First-principles data

Formula & Case & Functional & Remark & Lowest principal value of the static dielectric constant κ & Intermediate principal static dielectric constant & Static dielectric constant εs (largest principal component) \\
\hline
(110) superlattice composed of the perovskites SrTiO3 and SrZrO3 & alternating 2 and 2 cation layers, stress-free, SG Pc (No. 7), pseudocubic a ≤ b, single-domain, T = 0 K, clamped lattice & r2SCAN+rVV10 with PBEsol's Born charges and ε∞ & this method missed its lab check; the cell is polar, so this may be a frozen ferroelectric's response; omits the quantum motion that keeps real SrTiO3 non-polar & 29.8 & 61.0 & 71.6 \\